Within DFT-HSE06, magnesium aluminate in R3m, No. 160 is found to have a calculated band gap of 6.3 eV.
Within DFT-r2SCAN, Tl2SnO3 in Pnma, No. 62 is found to have a shear modulus of 24.1 GPa, a Young's modulus of 61.3 GPa, a Poisson ratio of 0.27, a density of 9.10 g/cm³, a hydrostatic bulk modulus of 40.1 GPa and a universal anisotropy index of 1.6.